First-principles data

the reaction HBr* + O* → OH* + Br* on Si-terminated hexagonal MoSi2(10-11) by optB88-vdW//rev-vdW-DF2 (remark: not checked against measurements; the surface itself rearranges) → reaction energy E_rxn, non-interacting separate adsorbates -1.28 eV
amorphous SiO₂ network, reaction Si-O + HF → Si-F + H-O of one molecule with one Si-O bond, one scissile bond of 1.62 Å selected for a low-lying transition state, with 4 O around the target Si and 2 Si around the leaving O, whose other bond is at 128° to it by PBE0-D3(BJ) on r2SCAN+rVV10 geometries (remark: a learned potential made the glass) → theoretical Γ-point band gap of the cell before the molecule is introduced 8.30 eV, theoretical zone-center band gap of the supercell with the intact molecule next to the reaction site 8.30 eV, theoretical Eg(Γ) of the product cell 8.21 eV
amorphous mixed oxide of indium, gallium and zinc in the atomic proportions 1:3:6, Ga atom (bonded to 4 O; 3.17 Å from the defect) at an O vacancy (charge +2; the missing O was bonded to 1 In and 2 Zn; nearest metals In at 2.3 Å, Zn at 2.6 Å, Zn at 2.9 Å, Zn at 2.9 Å and Zn at 3.1 Å) by r2SCAN (remark: not checked against measurements; a learned potential made the glass; without the cell's charged background, about 0.2 eV higher per unit of positive charge; with the core hole its sign may differ) → initial-state Ga 1s core-level binding energy shift relative to the Ga average in the defect-free film -0.23 eV, initial-state chemical shift of the Ga 1s XPS binding energy from the same atom's defect-free value 0.05 eV
the aqueous equilibrium [Ti(OH)4(H2O)2] + HNO2 ⇌ [Ti(NO2)(OH)3(H2O)] + 2 H2O, ligand, in any protonation state: nitrite by ωB97M-V/SMD//B3LYP-D4 with 12 explicit outer waters (remark: not checked against measurements, and ωB97M-V/SMD's mean absolute error on binding constants is 1.8 log units) → log Keq at 25 °C 5.4, ΔrG⦵(25 °C) -31.0 kJ mol⁻¹